Computed values

According to HSE06, the B_Si–Al_Si complex in sinoite (Si2N2O) (charge 0, spin 1, about C1 symmetry, nucleus: N with 1 B at 1.58 Å, 1 Si at 1.77 Å and 1 Al at 1.93 Å, with the most spin) has a principal ¹⁴N hyperfine value (smallest in size) of -5.63 MHz, a principal ¹⁴N hyperfine value (middle in size) of -5.76 MHz, a principal ¹⁴N hyperfine value (largest in size) of 52.9 MHz and a core-polarization part of the isotropic ¹⁴N hyperfine coupling of -19.5 MHz.
At the HSE06 level, the H_i–Si_B complex in h-BN (at the measured lattice, charge +1, spin 1/2, about Cs symmetry, nucleus: N with 1 H at 1.03 Å, 2 B at 1.52 Å and 1 Si at 1.80 Å, 1.8 Å from the atom with the most spin) (remark: this charge is never the stable one) shows a principal ¹⁴N hyperfine value (smallest in size) of 33.9 MHz, a principal ¹⁴N hyperfine value (middle in size) of 34.1 MHz, a principal ¹⁴N hyperfine value (largest in size) of 43.3 MHz and a core-polarization part of the isotropic ¹⁴N hyperfine coupling of -2.09 MHz.
At the HSE06 level, a W_i center in wurtzite GaN (charge +1, spin 1/2, about Cs symmetry, nucleus: N with 3 Ga at 1.96 to 2.00 Å and 1 W at 2.15 Å, 2.15 Å from the atom with the most spin, mean of 2 alike) shows a principal ¹⁴N hyperfine value (smallest in size) of 0.34 MHz, a principal ¹⁴N hyperfine value (middle in size) of 0.99 MHz, a principal ¹⁴N hyperfine value (largest in size) of 10.9 MHz and a core-polarization part of the isotropic ¹⁴N hyperfine coupling of -2.89 MHz.
At the HSE06 level, the N_O–N_O complex in monoclinic ZrO2 (space group P2_1/c) (charge +3, spin 1/2, on the O site with 3 Zr at a mean 2.09 Å and the O site with 3 Zr at a mean 2.09 Å, about C1 symmetry, nucleus: N with 1 N at 1.18 Å and 3 Zr at 2.36 to 2.86 Å, part of the defect and with the most spin, mean of 2 alike) shows a principal ¹⁴N hyperfine value (smallest in size) of -14.9 MHz, a principal ¹⁴N hyperfine value (middle in size) of -15.6 MHz, a principal ¹⁴N hyperfine value (largest in size) of 48.8 MHz and a core-polarization part of the isotropic ¹⁴N hyperfine coupling of -20.3 MHz.